Computed values

Mg4CdSe5 [I-4] by r2SCAN+rVV10 -> net magnetization 0.00 μB per atom
SnTl₂Li₂Te₄ [Fmm2] by r2SCAN+rVV10 -> net magnetization 0.00 μB per atom
MgSbF₅ [P2₁/c] by r2SCAN -> net magnetization 0.00 μB per atom
Y2N [R-3m] by r2SCAN+rVV10 -> net magnetization 0.00 μB per atom
Sn₈Cd₇HfSb₈As₈ [P1] by r2SCAN+rVV10 -> net magnetization 0.00 μB per atom
Y4CoCu3 [Pmm2] by r2SCAN (remark: the magnetic order is undecided) -> net magnetization 0.07 μB per atom
Al₂MgSiN₄ [I-42m] by HSE06 -> net magnetization 0.00 μB per atom
Y₂SiTe [I4₁/amd] by r2SCAN+rVV10 -> net magnetization 0.00 μB per atom
IrBaAs [P2₁3] by r2SCAN+rVV10 -> net magnetization 0.00 μB per atom
In₂IrCe [Cmcm] by r2SCAN -> net magnetization 0.00 μB per atom
K2SrNb6Cl18 [R-3] by HSE06 -> net magnetization 0.00 μB per atom
Zn₉Pd₂Ce [I4₁/amd] by r2SCAN (remark: the magnetic order is undecided) -> net magnetization 0.00 μB per atom
Bi₂RhCa [P4/nmm] by LDA -> net magnetization 0.00 μB per atom
Zr₈ZnN₄ [I4/m] by r2SCAN+rVV10 -> net magnetization 0.00 μB per atom
ZrTe4 [P4/mcc] by r2SCAN -> net magnetization 0.00 μB per atom
6H-WFe₂Ba₃O₉ by r2SCAN -> net magnetization 0.00 μB per atom
In₂HgCu₂S₅ [C222₁] by r2SCAN -> net magnetization 0.00 μB per atom
BiSb₇Te₁₂ [C2/m] by r2SCAN+rVV10 -> net magnetization 0.00 μB per atom
In₂Ca₃Ge₃O₁₂ [Ia-3d] by HSE06 -> net magnetization 0.00 μB per atom
LaAgO2 [R-3m] by HSE06 -> net magnetization 0.00 μB per atom
cubic perovskite CaCsF₃ by r2SCAN -> net magnetization 0.00 μB per atom
PdY₃Ge₃ [C2/m] by r2SCAN -> net magnetization 0.00 μB per atom
HfAgCsSe₃ [P2₁/m] by r2SCAN+rVV10 -> net magnetization 0.00 μB per atom
Zn₂K₂Se₃ [C2/c] by r2SCAN+rVV10 -> net magnetization 0.00 μB per atom
BaIn2Te4 [Cccm] by r2SCAN -> net magnetization 0.00 μB per atom
Zr3TaN4 [Pm-3m] by r2SCAN -> net magnetization 0.00 μB per atom
Sb₂S₃ [R-3m] by HSE06+D3 -> net magnetization 0.00 μB per atom
Rh₄Si₅ [P2₁/m] by r2SCAN -> net magnetization 0.00 μB per atom
W₂B₃ [Imm2] by r2SCAN -> net magnetization 0.00 μB per atom
Zr₈N₅ [P-4m2] by r2SCAN+rVV10 -> net magnetization 0.00 μB per atom
In₂HfMg [P4/mmm] by r2SCAN -> net magnetization 0.00 μB per atom
Mg₂GeO₄ [P4₁22] by r2SCAN -> net magnetization 0.00 μB per atom